Relaxed structures from a DFT study of these cases:
- a Si dangling bond (backed by three N) with added S near the interface of SiO2 on Si3N4
- a Si dangling bond (backed by three N) near the interface of SiO2 on Si3N4

They can include metastable forms and reference structures, such as a clean host or a free molecule. Learned potentials proposed many of the starting structures, and made any amorphous part.

A periodic cell (H10N81O75SSi97, charge -2, net moment 1 μB), relaxed in r2SCAN:
264
Lattice="11.3 0 0 0 11.3 0 0.0291 0.0511 25.4063" pbc="T T T"
O 6.27 10.061 0.035
Si 6.88 8.553 0.095
O 8.964 5.879 0.333
N 1.749 6.387 0.306
Si 3.203 9.635 0.263
O 10.519 10.517 0.303
N 10.69 7.807 0.39
O 5.01 5.796 0.608
N 4.184 8.245 0.623
Si 9.602 2.141 0.674
O 11.06 2.842 0.873
N 1.685 9.162 0.89
Si 1.131 1.918 1.033
Si 6.122 4.685 1.014
N 3.771 11.023 1.066
Si 5.505 10.773 1.243
N 8.294 2.995 1.3
Si 3.445 3.739 1.313
Si 9.976 6.567 1.405
N 6.272 0.897 1.603
O 2.529 2.446 1.647
N 5.069 3.398 1.647
N 6.681 7.855 1.634
N 9.239 0.752 1.8
Si 1.481 6.05 1.943
Si 10.614 11.031 1.883
N 11.154 5.439 1.977
Si 7.761 1.49 2.088
N 0.643 0.804 2.201
Si 5.042 8.189 2.158
N 2.674 4.891 2.302
N 7.085 5.194 2.369
Si 1.31 9.062 2.604
Si 5.485 2.032 2.68
N 5.179 9.806 2.701
Si 7.987 3.808 2.799
H 3.885 6.245 2.806
N 10.984 9.666 2.839
Si 7.362 6.861 2.864
N 9.117 7.052 2.887
Si 3.768 10.813 2.864
H 10.257 8.973 2.986
N 1.488 7.412 3.089
N 4.529 6.935 3.171
N 7.03 2.451 3.395
N 4.329 1.041 3.545
Si 10.914 4.588 3.469
N 2.368 10.07 3.543
N 0.817 3.389 3.703
Si 0.638 1.666 3.805
N 9.399 3.866 3.78
Si 2.37 4.168 3.837
H 9.693 1.956 4.173
N 10.386 1.267 4.43
N 6.719 7.36 4.431
N 11.102 5.955 4.623
Si 9.617 6.737 4.579
N 3.579 3.378 4.663
N 1.923 1.113 4.812
Si 1.348 6.756 4.764
Si 5.064 6.967 4.798
Si 3.53 1.739 4.93
N 2.397 5.475 4.87
Si 1.815 10.716 5.078
N 8.381 5.629 5.216
H 7.365 2.457 5.305
Si 8.954 4.071 5.509
N 4.349 8.312 5.472
N 0.249 10.473 5.661
Si 10.219 0.364 5.832
Si 7.653 7.008 5.837
N 9.19 7.904 5.811
N 4.905 5.601 5.9
N 8.038 2.727 6.027
Si 3.425 4.658 6.081
N 1.627 7.659 6.206
H 10.906 4.92 6.323
N 2.831 10.229 6.408
N 8.896 10.724 6.41
N 4.197 1.445 6.52
N 10.187 4.278 6.636
Si 3.13 8.509 6.557
S 5.764 9.774 6.576
Si 9.41 9.136 6.987
Si 4.099 11.143 7.154
N 10.775 0.94 7.31
N 6.833 6.817 7.321
Si 5.759 5.369 7.374
Si 0.451 10.751 7.368
Si 4.357 2.993 7.482
N 2.27 5.184 7.465
Si 7.416 2.552 7.643
N 6.052 3.619 7.663
Si 1.85 6.79 7.744
Si 8.018 10.95 7.927
N 10.915 9.366 7.962
N 6.792 0.953 8.078
N 3.267 7.748 8.146
Si 6.605 8.348 8.12
N 8.08 9.147 8.138
N 1.609 0.338 8.277
N 0.6 3.232 8.326
Si 10.276 3.872 8.258
Si 0.479 1.584 8.487
N 8.916 2.838 8.576
Si 2.03 4.054 8.717
N 4.925 5.637 8.829
N 3.365 3.016 8.944
N 4.161 11.115 8.868
N 0.711 7.05 9.038
N 8.951 0.031 9.308
Si 0.343 8.702 9.341
Si 4.314 7.109 9.39
Si 5.635 0.608 9.464
H 5.172 4.953 9.531
N 10.246 4.993 9.561
N 5.661 8.21 9.567
Si 2.566 11.141 9.589
Si 9.373 1.645 9.719
N 1.766 9.638 9.96
N 11.055 1.44 10.069
H 9.367 5.048 10.053
N 1.71 4.829 10.245
Si 0.296 5.808 10.219
N 6.535 10.679 10.301
N 5.233 1.792 10.503
Si 3.692 2.34 10.554
N 2.353 1.128 10.816
Si 8.066 11.287 10.752
N 10.925 8.785 10.909
Si 5.878 9.247 10.916
N 3.809 6.613 11.002
H 8.806 7.147 11.047
N 8.405 1.704 11.109
Si 0.644 1.002 11.442
Si 2.92 5.107 11.406
Si 1.168 9.327 11.528
N 3.634 3.596 11.817
Si 9.994 7.634 11.761
N 11.176 6.336 11.853
O 7.026 8.821 12.028
N 4.458 9.283 11.957
Si 3.748 7.734 12.309
N 8.708 10.854 12.321
N 0.888 10.776 12.351
N 2.03 8.13 12.483
Si 9.065 1.269 12.593
N 10.76 1.71 12.687
O 2.25 5.55 12.84
O 5.657 4.805 12.935
Si 1.137 6.713 12.961
Si 7.431 10.036 13.062
N 6.08 11.15 13.12
Si 4.548 3.628 13.291
N 9.641 8.255 13.327
Si 4.591 10.336 13.36
H 10.157 9.116 13.481
O 3.228 11.185 13.619
N 4.682 7.123 13.742
O 8.046 1.704 13.814
O 5.408 2.35 13.756
Si 6.042 6.041 13.892
O 7.495 6.821 13.892
Si 1.655 10.825 13.859
Si 6.497 1.229 14.047
Si 0.129 1.992 14.193
O 1.255 3.141 14.208
O 0.78 6.942 14.544
Si 8.444 8.012 14.518
O 0.888 0.649 14.707
O 3.634 3.868 14.691
N 7.592 9.503 14.704
O 1.436 9.514 14.761
N 4.848 9.603 14.938
Si 4.512 7.969 15.236
O 10.318 2.361 15.295
O 6.235 5.234 15.305
Si 2.289 3.349 15.448
Si 1.501 8.073 15.464
O 6.382 0.577 15.561
Si 6.293 10.231 15.66
O 3.03 7.68 15.798
O 9.144 7.773 15.959
O 2.462 1.914 16.267
O 5.588 7.433 16.362
O 1.515 4.37 16.511
Si 6.314 6.012 16.706
O 10.456 5.741 16.839
Si 10.273 2.029 16.863
O 0.823 8.222 16.921
O 8.783 1.528 17.164
Si 9.292 6.792 17.224
O 0.105 0.97 17.286
O 6.192 9.947 17.272
Si 1.713 0.904 17.354
O 7.795 6.154 17.363
Si 0.202 4.669 17.451
O 1.99 10.576 17.479
O 10.605 3.353 17.708
O 5.457 5.115 17.707
Si 1.236 9.259 18.105
O 4.693 2.749 18.314
Si 7.979 1.774 18.531
O 7.286 3.241 18.526
O 9.69 7.509 18.638
Si 5.849 10.753 18.631
O 6.833 0.702 18.736
O 2.273 1.553 18.738
Si 5.8 3.879 18.668
O 11.111 9.73 18.73
O 4.385 0.128 18.763
O 0.602 5.176 18.922
Si 3.843 1.619 19.108
O 2.092 8.399 19.217
Si 9.991 8.851 19.505
O 9.049 1.495 19.702
O 8.576 9.599 19.708
O 6.046 9.82 19.95
O 5.72 4.551 20.126
O 3.82 6.509 20.16
Si 0.752 4.963 20.515
Si 2.514 7.441 20.479
O 3.959 2.098 20.644
O 1.855 3.787 20.692
Si 7.409 9.807 20.831
Si 4.834 5.559 21.023
O 1.332 6.421 20.98
O 10.595 8.715 21.013
Si 8.984 0.964 21.228
O 10.672 4.505 21.291
Si 3.142 3.208 21.488
O 7.698 11.279 21.499
O 10.271 0.044 21.552
O 2.93 8.405 21.721
O 4.005 4.503 21.94
O 5.831 6.488 21.856
O 7.367 8.623 21.932
O 8.959 2.375 22.029
Si 10.866 9.935 22.08
O 1.151 10.213 22.267
Si 10.072 3.49 22.456
O 2.672 2.399 22.78
Si 6.863 7.313 22.777
O 11.302 2.57 22.934
Si 2.189 9.166 22.935
O 8.11 6.358 23.197
O 10.193 9.451 23.449
Si 1.407 2.842 23.657
O 9.404 4.263 23.711
O 1.413 4.527 23.697
O 1.271 8.12 23.774
O 3.62 6.428 23.9
O 3.184 9.833 24.022
N 6.111 7.705 24.245
Si 8.349 5.281 24.41
Si 2.491 5.418 24.549
H 9.475 1.725 24.703
O 1.497 1.775 24.872
O 6.955 4.628 24.958
Si 4.707 7.053 24.97
Si 9.97 9.219 25.032
O 8.43 8.859 25.134
O 3.283 4.144 25.165
Si 1.056 7.923 25.368

A periodic cell (H10N81O75SSi97, charge -3), relaxed in r2SCAN:
264
Lattice="11.3 0 0 0 11.3 0 0.0291 0.0511 25.4063" pbc="T T T"
O 6.278 10.061 0.027
Si 6.888 8.553 0.086
O 8.975 5.878 0.324
N 1.751 6.385 0.313
Si 3.211 9.627 0.271
O 10.519 10.512 0.307
N 10.69 7.803 0.388
O 5.023 5.778 0.574
N 4.193 8.237 0.615
Si 9.606 2.128 0.683
O 11.065 2.832 0.868
N 1.691 9.157 0.896
Si 1.135 1.908 1.041
Si 6.131 4.675 1.013
N 3.78 11.015 1.069
Si 5.512 10.765 1.243
N 8.301 2.986 1.304
Si 3.446 3.731 1.319
Si 9.975 6.563 1.415
N 6.276 0.892 1.603
O 2.537 2.43 1.645
N 5.073 3.39 1.643
N 6.704 7.852 1.616
N 9.239 0.74 1.803
Si 10.617 11.021 1.894
N 11.155 5.432 1.977
Si 1.482 6.047 1.955
Si 7.763 1.484 2.094
N 0.642 0.796 2.206
Si 5.063 8.17 2.154
N 2.665 4.877 2.302
N 7.1 5.186 2.355
Si 1.322 9.058 2.618
Si 5.488 2.025 2.685
N 5.194 9.791 2.691
Si 7.994 3.803 2.806
H 3.898 6.23 2.763
N 10.99 9.655 2.841
Si 7.357 6.854 2.87
N 9.117 7.046 2.885
Si 3.784 10.796 2.877
H 10.265 8.964 3.005
N 4.6 6.866 3.112
N 1.499 7.407 3.096
N 7.032 2.447 3.396
Si 10.915 4.583 3.477
N 2.374 10.075 3.543
N 4.342 1.028 3.551
N 0.816 3.376 3.702
Si 0.639 1.653 3.822
N 9.403 3.856 3.786
Si 2.369 4.157 3.844
H 9.695 1.945 4.193
N 10.384 1.244 4.436
N 6.712 7.357 4.42
N 3.591 3.37 4.648
N 11.104 5.951 4.617
Si 9.618 6.735 4.587
N 1.934 1.11 4.816
Si 1.353 6.756 4.786
Si 5.027 6.972 4.784
Si 3.54 1.736 4.937
N 2.386 5.46 4.877
Si 1.846 10.712 5.099
N 8.376 5.628 5.206
H 7.341 2.486 5.333
N 4.273 8.258 5.401
Si 8.951 4.078 5.52
N 0.273 10.469 5.666
Si 10.204 0.331 5.839
Si 7.641 7.014 5.826
N 9.198 7.892 5.817
N 4.91 5.58 5.883
N 8.025 2.746 6.045
Si 3.429 4.66 6.084
N 1.584 7.66 6.23
H 10.907 4.932 6.322
N 2.886 10.231 6.41
N 8.892 10.686 6.408
N 4.209 1.454 6.524
Si 3.149 8.483 6.508
N 10.193 4.288 6.64
S 5.982 9.947 6.77
Si 9.42 9.117 7.02
Si 4.144 11.147 7.17
N 10.769 0.938 7.302
N 6.827 6.799 7.313
Si 5.745 5.381 7.363
Si 0.453 10.752 7.37
Si 4.364 2.997 7.485
N 2.265 5.189 7.475
Si 7.408 2.592 7.674
N 6.044 3.651 7.673
Si 1.848 6.801 7.748
Si 7.854 10.886 7.865
N 10.938 9.368 7.969
N 3.264 7.757 8.143
Si 6.65 8.314 8.142
N 6.767 1.057 8.155
N 8.153 9.049 8.19
N 1.608 0.343 8.272
N 0.601 3.227 8.346
Si 10.283 3.88 8.263
Si 0.468 1.578 8.48
N 8.924 2.86 8.577
Si 2.034 4.055 8.721
N 4.907 5.643 8.823
N 4.153 11.156 8.892
N 3.372 3.019 8.956
N 0.722 7.058 9.06
N 8.882 11.305 9.235
Si 0.353 8.708 9.346
Si 4.304 7.116 9.377
Si 5.626 0.654 9.497
H 5.169 4.962 9.521
N 10.247 5.01 9.562
N 5.67 8.189 9.578
Si 2.56 11.158 9.587
Si 9.345 1.603 9.656
N 11.022 1.395 10.048
N 1.77 9.651 9.974
H 9.372 5.035 10.064
Si 0.296 5.816 10.222
N 1.703 4.827 10.255
N 6.511 10.682 10.304
N 5.203 1.782 10.595
Si 3.671 2.347 10.572
Si 8.061 11.262 10.709
N 2.321 1.146 10.82
N 10.925 8.792 10.914
Si 5.866 9.245 10.906
N 3.798 6.621 11.003
H 8.802 7.155 11.049
N 8.397 1.679 11.068
Si 0.621 1.002 11.424
Si 2.91 5.12 11.41
Si 1.163 9.338 11.533
N 3.614 3.61 11.833
Si 9.993 7.641 11.757
N 11.17 6.341 11.861
O 7.009 8.82 12.031
N 4.448 9.286 11.959
Si 3.738 7.74 12.306
N 8.701 10.847 12.299
N 0.87 10.783 12.357
N 2.023 8.144 12.5
Si 9.05 1.265 12.552
N 10.743 1.717 12.672
O 5.657 4.809 12.94
O 2.244 5.566 12.85
Si 1.129 6.725 12.965
Si 7.422 10.044 13.044
N 6.07 11.155 13.123
Si 4.541 3.635 13.289
N 9.644 8.262 13.326
Si 4.581 10.342 13.352
H 10.133 9.143 13.457
O 3.218 11.188 13.625
N 4.679 7.13 13.747
O 8.038 1.71 13.782
O 5.398 2.362 13.776
Si 6.038 6.05 13.891
O 7.494 6.826 13.898
Si 1.641 10.834 13.855
Si 6.492 1.238 14.033
Si 0.111 1.999 14.175
O 1.237 3.151 14.206
Si 8.442 8.026 14.509
O 0.772 6.95 14.552
O 0.878 0.664 14.704
O 3.624 3.879 14.694
N 7.592 9.515 14.694
O 1.419 9.532 14.776
N 4.845 9.614 14.939
Si 4.509 7.98 15.234
O 10.305 2.364 15.287
O 6.233 5.245 15.309
Si 2.277 3.356 15.438
Si 1.495 8.085 15.461
O 6.391 0.591 15.555
Si 6.295 10.245 15.645
O 3.025 7.698 15.798
O 9.135 7.784 15.959
O 2.457 1.922 16.263
O 5.576 7.442 16.372
O 1.504 4.372 16.509
Si 6.307 6.024 16.706
O 10.445 5.746 16.839
Si 10.268 2.031 16.853
O 0.824 8.225 16.925
O 8.782 1.522 17.163
Si 9.285 6.802 17.22
Si 1.712 0.91 17.346
O 0.103 0.977 17.285
O 6.201 9.961 17.263
Si 0.191 4.672 17.446
O 7.787 6.167 17.369
O 1.99 10.582 17.48
O 10.592 3.356 17.7
O 5.457 5.119 17.707
Si 1.24 9.263 18.105
O 4.697 2.749 18.311
Si 7.981 1.776 18.529
O 7.29 3.244 18.52
O 9.692 7.515 18.635
Si 5.853 10.757 18.624
O 6.831 0.711 18.743
O 2.275 1.556 18.732
Si 5.802 3.881 18.663
O 11.117 9.735 18.733
O 4.387 0.129 18.76
O 0.594 5.173 18.918
Si 3.844 1.62 19.104
O 2.098 8.404 19.219
Si 9.996 8.855 19.503
O 9.051 1.497 19.701
O 8.581 9.606 19.7
O 6.052 9.822 19.943
O 5.724 4.549 20.122
O 3.822 6.507 20.157
Si 0.754 4.961 20.511
Si 2.518 7.441 20.48
O 3.958 2.097 20.641
O 1.861 3.789 20.684
Si 7.415 9.805 20.825
Si 4.838 5.558 21.021
O 1.333 6.42 20.972
O 10.595 8.713 21.011
Si 8.993 0.961 21.226
O 10.677 4.499 21.286
Si 3.143 3.207 21.488
O 7.706 11.276 21.496
O 10.282 11.34 21.541
O 2.935 8.398 21.725
O 5.838 6.488 21.844
O 4.011 4.501 21.934
O 7.377 8.614 21.917
O 8.97 2.369 22.028
Si 10.876 9.933 22.079
O 1.163 10.205 22.256
Si 10.082 3.486 22.458
O 2.675 2.4 22.779
Si 6.87 7.309 22.774
O 11.315 2.567 22.929
Si 2.195 9.159 22.942
O 8.113 6.347 23.189
O 10.209 9.458 23.449
Si 1.414 2.842 23.668
O 9.413 4.262 23.705
O 1.416 4.527 23.694
O 1.273 8.118 23.779
O 3.617 6.423 23.896
O 3.187 9.831 24.024
N 6.112 7.707 24.231
Si 8.356 5.275 24.411
Si 2.491 5.416 24.56
H 9.479 1.717 24.708
O 1.502 1.77 24.874
O 6.968 4.611 24.951
Si 4.712 7.048 24.963
Si 9.975 9.215 25.033
O 8.431 8.857 25.091
O 3.275 4.135 25.168
Si 1.058 7.921 25.378

A periodic cell (H10N81O75SSi97, charge -1), relaxed in r2SCAN:
264
Lattice="11.3 0 0 0 11.3 0 0.0291 0.0511 25.4063" pbc="T T T"
Si 6.878 8.611 0.145
O 6.286 10.127 0.073
O 8.988 5.892 0.334
N 1.786 6.443 0.331
Si 3.204 9.718 0.273
O 10.509 10.569 0.311
N 10.711 7.846 0.393
Si 9.604 2.21 0.675
O 4.992 5.887 0.691
N 4.182 8.333 0.679
O 11.061 2.901 0.911
N 1.681 9.238 0.876
Si 6.116 4.767 1.035
Si 1.133 1.976 1.052
N 3.768 11.117 1.079
N 8.285 3.062 1.286
Si 3.456 3.792 1.313
Si 5.501 10.858 1.254
Si 9.996 6.601 1.389
N 6.26 0.981 1.624
O 2.534 2.506 1.664
N 5.073 3.477 1.685
N 6.655 7.931 1.704
N 9.239 0.824 1.807
Si 10.605 11.094 1.883
N 11.18 5.471 1.977
Si 1.501 6.098 1.956
Si 7.761 1.563 2.083
N 0.655 0.851 2.22
Si 5.028 8.312 2.221
N 2.701 4.926 2.335
N 7.087 5.264 2.384
Si 1.303 9.15 2.577
Si 5.496 2.119 2.702
N 5.178 9.936 2.731
Si 8.004 3.877 2.791
N 10.98 9.735 2.839
Si 7.379 6.919 2.892
N 9.133 7.104 2.857
Si 3.766 10.951 2.887
H 3.851 6.44 3.006
H 10.267 9.024 2.97
N 1.443 7.501 3.067
N 7.043 2.528 3.398
N 4.448 7.179 3.355
Si 10.934 4.601 3.453
N 2.389 10.129 3.536
N 4.295 1.219 3.611
N 0.837 3.403 3.728
N 9.438 3.853 3.748
Si 0.656 1.675 3.837
Si 2.351 4.199 3.858
H 9.704 1.941 4.173
N 10.405 1.269 4.449
Si 9.605 6.723 4.522
N 6.771 7.417 4.495
N 11.102 5.968 4.615
N 2.367 5.62 4.739
Si 1.286 6.866 4.718
N 1.936 1.129 4.88
Si 5.149 7.126 4.918
N 3.427 3.488 4.995
Si 3.519 1.814 5.095
N 8.356 5.608 5.079
Si 1.813 10.712 5.076
H 7.397 2.445 5.202
Si 8.947 4.079 5.47
N 0.251 10.429 5.632
Si 10.219 0.304 5.809
N 9.249 7.808 5.81
Si 7.705 6.943 5.904
N 4.687 8.467 5.88
S 5.562 9.985 5.896
N 8.039 2.712 5.956
Si 3.288 4.971 5.966
N 4.824 5.721 5.993
N 1.72 7.642 6.208
N 8.905 10.647 6.341
H 10.726 5.099 6.419
N 2.765 10.168 6.424
N 4.167 1.452 6.677
N 10.075 4.369 6.682
Si 3.176 8.508 6.669
Si 9.398 9.062 6.942
Si 4.105 11.069 7.037
N 10.756 0.862 7.303
Si 0.452 10.68 7.348
N 2.286 5.148 7.392
Si 5.797 5.298 7.402
N 6.999 6.532 7.372
Si 7.434 2.442 7.543
N 6.011 3.51 7.598
Si 1.864 6.778 7.769
Si 8.007 10.775 7.847
N 6.782 0.777 7.904
N 7.962 9.027 7.942
N 10.902 9.303 7.938
Si 4.647 2.526 8.084
N 1.612 0.294 8.247
N 3.281 7.684 8.197
N 0.519 3.194 8.293
Si 10.195 3.845 8.27
Si 0.464 1.528 8.453
N 8.884 2.726 8.515
Si 1.924 4.048 8.648
N 4.922 5.542 8.835
N 4.176 10.827 8.753
N 3.231 3.057 8.879
Si 7.477 7.559 8.875
N 0.679 6.98 9.009
Si 5.655 0.335 9.241
Si 0.285 8.63 9.335
N 8.874 11.228 9.269
Si 4.426 7.073 9.397
Si 2.576 11 9.509
N 10.196 4.943 9.581
H 5.278 4.962 9.586
N 5.793 8.069 9.64
Si 9.356 1.535 9.661
N 5.087 1.841 9.696
H 9.331 5.491 9.662
N 1.73 9.555 9.926
N 11.049 1.341 10.031
N 1.688 4.79 10.194
Si 0.259 5.75 10.229
Si 3.57 2.306 10.432
N 6.46 10.67 10.364
N 2.408 1.021 10.749
Si 8.035 11.23 10.743
N 10.911 8.692 10.922
Si 5.893 9.143 10.931
N 3.83 6.55 10.984
N 8.395 1.644 11.06
Si 2.948 5.06 11.328
H 8.782 7.028 11.265
Si 0.631 0.903 11.415
Si 1.171 9.233 11.511
N 3.708 3.514 11.703
N 11.212 6.268 11.873
Si 10.002 7.556 11.855
O 7.063 8.795 12.046
N 4.47 9.22 11.963
Si 3.77 7.667 12.303
N 0.925 10.704 12.318
N 8.71 10.816 12.298
N 2.05 8.049 12.459
Si 9.067 1.228 12.554
N 10.772 1.638 12.647
O 2.292 5.441 12.787
O 5.643 4.782 12.92
Si 1.191 6.62 12.956
Si 7.451 10.007 13.076
N 6.085 11.115 13.106
Si 4.553 3.59 13.251
N 9.7 8.209 13.419
Si 4.607 10.28 13.36
O 5.423 2.299 13.641
O 3.246 11.144 13.596
N 4.686 7.079 13.749
H 10.293 8.999 13.652
O 8.049 1.674 13.772
Si 1.677 10.764 13.84
Si 6.052 6.005 13.903
O 7.494 6.811 13.937
Si 6.505 1.194 14.029
Si 0.13 1.926 14.164
O 1.25 3.082 14.176
O 0.869 6.855 14.545
O 3.629 3.793 14.631
Si 8.453 7.998 14.566
O 0.892 0.584 14.674
O 1.469 9.442 14.725
N 7.607 9.501 14.72
N 4.866 9.569 14.937
Si 4.541 7.934 15.243
O 10.308 2.29 15.252
O 6.237 5.176 15.304
Si 2.282 3.304 15.417
O 6.373 0.57 15.545
Si 1.542 8.017 15.467
Si 6.297 10.219 15.67
O 3.07 7.651 15.834
O 9.121 7.794 16.027
O 2.457 1.879 16.245
O 5.644 7.403 16.343
O 1.525 4.346 16.467
Si 6.342 5.97 16.701
Si 10.266 2.013 16.834
O 10.49 5.76 16.831
O 0.838 8.202 16.905
O 8.77 1.539 17.151
O 0.1 0.961 17.273
Si 9.305 6.773 17.255
O 6.177 9.951 17.278
Si 1.708 0.891 17.354
Si 0.22 4.66 17.421
O 7.825 6.088 17.359
O 1.982 10.565 17.472
O 10.603 3.355 17.643
O 5.463 5.112 17.714
Si 1.232 9.245 18.094
O 4.689 2.764 18.345
Si 7.981 1.78 18.529
O 7.285 3.244 18.55
Si 5.843 10.763 18.638
O 6.837 0.704 18.728
O 2.267 1.559 18.729
Si 5.802 3.89 18.696
O 9.689 7.474 18.682
O 11.101 9.7 18.715
O 4.381 0.141 18.773
O 0.626 5.142 18.899
Si 3.833 1.628 19.122
O 2.099 8.405 19.209
Si 9.992 8.836 19.523
O 9.062 1.496 19.689
O 8.576 9.584 19.728
O 6.044 9.833 19.957
O 5.732 4.583 20.146
O 3.831 6.533 20.179
Si 0.754 4.972 20.5
Si 2.517 7.458 20.478
O 3.938 2.102 20.662
O 1.851 3.8 20.712
Si 7.405 9.826 20.839
Si 4.84 5.585 21.046
O 1.329 6.435 20.957
O 10.61 8.733 21.03
Si 8.989 0.981 21.22
O 10.667 4.531 21.278
Si 3.141 3.227 21.503
O 7.7 11.303 21.491
O 10.274 0.064 21.562
O 2.922 8.432 21.72
O 5.817 6.515 21.906
O 8.964 2.396 22.014
O 4.005 4.525 21.954
O 7.341 8.667 21.967
Si 10.866 9.957 22.094
O 1.148 10.247 22.297
Si 10.059 3.525 22.444
O 2.67 2.438 22.808
Si 6.845 7.361 22.812
Si 2.201 9.2 22.938
O 11.294 2.628 22.957
O 8.106 6.424 23.225
O 10.179 9.475 23.464
Si 1.402 2.895 23.67
O 9.364 4.293 23.692
O 1.421 4.58 23.726
O 1.292 8.146 23.78
O 3.644 6.492 23.934
O 3.2 9.87 24.029
N 6.113 7.76 24.299
Si 8.339 5.325 24.41
Si 2.511 5.471 24.558
H 9.5 1.784 24.706
O 1.49 1.835 24.895
O 6.926 4.715 24.974
Si 4.702 7.129 25.026
Si 9.973 9.259 25.048
O 3.316 4.201 25.171
O 8.439 8.888 25.216
Si 1.075 7.97 25.372
